DFT results

Crystal, Space group, Case, experiment, Functional, Result
Pd4GeSi, P-6, -1.5% biaxial strain in the (0001) plane, -, r2SCAN, lattice constant a 6.488 Å; lattice constant c 7.162 Å; density 10.04 g/cm³; mean distance to the nearest neighbour 2.476 Å; shortest distance from Ge to its first shell of neighbours 2.429 Å; longest distance from Ge to its first shell of neighbours 2.754 Å
ordered Sc2OsIn0.5Al0.5, Pmmm, -, -, PBE, lattice constant a 3.316 Å; lattice constant b 6.623 Å; lattice constant c 6.879 Å; density 7.718 g/cm³; mean distance to the nearest neighbour 2.844 Å
WSiC2, P63mc, +3% uniaxial strain parallel to [11-20], -, PBE, lattice constant a 3.114 Å; lattice constant c 11.20 Å; density 8.181 g/cm³; mean distance to the nearest neighbour 1.944 Å; shortest distance from W to its first shell of neighbours 2.041 Å; longest distance from W to its first shell of neighbours 2.132 Å
Al5Cu2NiCo2, P4mm, under biaxial strain of -0.75% in the (001) plane, -, PBEsol, lattice constant a 2.833 Å; lattice constant c 14.86 Å; density 6.106 g/cm³; mean distance to the nearest neighbour 2.469 Å; shortest distance from Cu to its first shell of neighbours 2.550 Å; longest distance from Cu to its first shell of neighbours 3.042 Å
BiNb6Sb, Pm-3, -, -, PBEsol, lattice constant a 5.267 Å; density 10.10 g/cm³; mean distance to the nearest neighbour 2.689 Å; shortest distance from Bi to its first shell of neighbours 2.951 Å; longest distance from Bi to its first shell of neighbours 2.951 Å
AlGa4InAs6, P3m1, -0.5% uniaxial strain parallel to [0001], -, PBEsol, lattice constant a 4.043 Å; lattice constant c 19.94 Å; density 5.120 g/cm³; mean distance to the nearest neighbour 2.464 Å; shortest distance from As to its first shell of neighbours 2.445 Å; longest distance from As to its first shell of neighbours 2.620 Å
2H-AuAlO2, P63/mmc, -1% biaxial strain in the (0001) plane, -, PBEsol, lattice constant a 2.877 Å; density 9.617 g/cm³; mean distance to the nearest neighbour 1.969 Å; shortest distance from Al to its first shell of neighbours 1.917 Å; longest distance from Al to its first shell of neighbours 1.917 Å; strain normal to the (0001) plane 0.418 %
HfZrSi2, P21/m, +0.5% biaxial strain in the (001) plane, -, PBE, lattice constant a 5.312 Å; lattice constant b 3.819 Å; lattice constant c 6.933 Å; density 7.695 g/cm³; mean distance to the nearest neighbour 2.609 Å; shortest distance from Zr to its first shell of neighbours 2.730 Å
33R-SiC, -, -, "a = 3.08, c = 83.1 Å (33R); SiC (6H, P63mc): density 3.21 g/cm³", r2SCAN, lattice constant a 3.078 Å; lattice constant c 83.07 Å; density 3.225 g/cm³; mean distance to the nearest neighbour 1.884 Å; shortest distance from Si to another atom 1.883 Å
Ni4CeSi, Cmmm, under biaxial strain of +0.75% in the (001) plane, -, PBE, lattice constant a 5.118 Å; lattice constant b 8.217 Å; lattice constant c 4.001 Å; density 7.954 g/cm³; mean distance to the nearest neighbour 2.469 Å; shortest distance from Ce to its first shell of neighbours 2.793 Å
ordered Sn0.5Si0.5O2, Cmmm, external pressure of 4 GPa, -, PBE, lattice constant a 6.288 Å; lattice constant b 6.455 Å; lattice constant c 2.963 Å; density 5.820 g/cm³; mean distance to the nearest neighbour 1.843 Å; shortest distance from Sn to its first shell of neighbours 2.026 Å
MoTa, Cmmm, under biaxial strain of +0.8% in the (001) plane, -, PBE, lattice constant a 3.259 Å; lattice constant b 4.707 Å; lattice constant c 4.442 Å; density 13.49 g/cm³; mean distance to the nearest neighbour 2.755 Å; shortest distance from Mo to its first shell of neighbours 2.755 Å